InGa₂Te₂Se [Cm, monoclinic], 2D form, 1 layer thick / TASK / ionization potential 5.28 eV
RbK₂Bi [P6̄m2, hexagonal], (112̄0) face, 15.4 Å thin film / GAM (remark: doubtful) / work function 2.77 eV
In₃NP₂ [I4̄m2, tetragonal], tellurium dopant on a phosphorus site (Te_P), on 1 of 10 sublattice sites / vdW-DF3-opt2 / theoretical gap between filled and empty levels 0.000 eV
TiIrAl₅ [P4/mmm, tetragonal], ruthenium dopant on an iridium site (Ru_Ir), on 1 of 4 sublattice sites / r2SCAN-L (remark: doubtful: it includes the strain energy of another functional's geometry) / substitution energy 0.67 eV
HfIn₂ [Cmmm, orthorhombic], (010) face, 20.2 Å thin film / DFT-r2SCAN / mean distance to the nearest neighbour 3.017 Å / distance between the film's outermost nuclei 18.65 Å / shortest distance between two atoms 2.953 Å
Mo₂N₃ [Cm, monoclinic], (010) face, 8.5 Å thin film / HISS / theoretical band gap 0.50 eV
Ag₂CdSiS₃Se [Cm, monoclinic], arsenic dopant on a selenium site (As_Se), on 1 of 4 sublattice sites / DFT-r2SCAN / substitution energy 1.50 eV
Ti5Rh4Pt [P4/mmm], (101) surface, 11.4 Å film / DFT-HSE06 (remark: doubtful: it includes the strain energy of another functional's geometry) / surface energy 2.10 J/m²
ordered InAs₀.₅Sb₀.₅ [I4̄2d, tetragonal], phosphorus dopant on an arsenic site (P_As), on 1 of 8 sublattice sites / optB88-vdW / theoretical gap between filled and empty levels 0.061 eV
Cu₄Cd₂Si₂TeSe₇ [Cm, monoclinic] / DFT-r2SCAN / theoretical band gap 0.00 eV
CuAgBiF₈ [Cm, monoclinic] / optB88-vdW (remark: doubtful: it includes the strain energy of another functional's geometry) / formation energy -1.74 eV per atom
titanium(II) selenide (TiSe) [P6̄m2, hexagonal], iodine dopant on a selenium site (I_Se), on 1 of 18 sublattice sites / optB88-vdW / density of states within about 0.4 eV of the Fermi level 0.468 states/eV per atom
WTi2VC4 [R3m] / DFT-PBEsol / bulk modulus 310 GPa
Ga₆Te₅Se [Cm, monoclinic] / rVV10 / mean electron effective mass 0.12 electron masses
W₂Pt₄Ni₃ [C2/m, monoclinic] / DFT-PBEsol / density of states within about 0.2 eV of the Fermi level 0.465 states/eV per atom / shear modulus (Hill average) 124.1 GPa / Young's modulus (Hill average) 326.2 GPa / Poisson's ratio (Hill average) 0.315 / longitudinal speed of sound in a polycrystal 5.041 km/s / transverse speed of sound in a polycrystal 2.621 km/s
W₂TiSiC₄ [P3m1, trigonal], (112̄0) face, 6.4 Å thin film / DFT (LDA) (remark: doubtful: it includes the strain energy of another functional's geometry) / surface energy 1.73 J/m²
MgHgZnS3 [P3m1], In substituting for Hg (site 2 of 2), 1 in 8 / r2SCAN+rVV10 (remark: doubtful) / net spin moment of the cell 0.000 μB / largest spin moment on one atom 0.000 μB
Rh₃Co₄ [I4/mmm, tetragonal], copper dopant on a cobalt site (Cu_Co) (site 2 of 2), on 1 of 20 sublattice sites / DFT-r2SCAN / density of states within about 0.4 eV of the Fermi level 1.041 states/eV per atom / spin polarisation near the Fermi level -40.42 % / net spin moment of the cell 47.17 μB / largest spin moment on one atom 2.011 μB
Ba₂OTe [P4/nmm, tetragonal], phosphorus dopant on an oxygen site (P_O), on 1 of 8 sublattice sites / DFT-PBEsol / substitution energy 5.82 eV
La4SbSeS2 [Pmmm] / PET-MAD-S 1.6 (machine-learned potential) / energy of mixing from La4SbSe3 and La4SbS3 in the Pmmm structure 23.21 meV/atom
In₃PAs₂ [P6₃mc, hexagonal], neutral fluorine in an interstitial position (Fᵢ), supercell size: 36 atoms, reference: pure elements / optB88-vdW (remark: doubtful: it includes the strain energy of another functional's geometry) / formation energy -2.44 eV
Sr₂CoGe₂O₇ [P4̄2₁m, tetragonal], neutral missing oxygen atom (V_O) (next to 1 Co and 1 Ge), periodic cell with 48 atoms / PBEsol+DMFT / largest lasting moment of a d shell in the paramagnet 2.875 μB / largest instantaneous moment of a d shell 2.897 μB
Hf₄VN₄ [I4/m, tetragonal], (100) face, 3.4 Å thin film / PET-OMat-S (machine-learned potential) / surface energy 1.77 J/m²
In₄AlAs₃Sb₂ [R3m, rhombohedral], bismuth dopant on an antimony site (Bi_Sb) (next to 4 In), on 1 of 8 sublattice sites / PET-OMat-S (machine-learned potential) / substitution energy 0.41 eV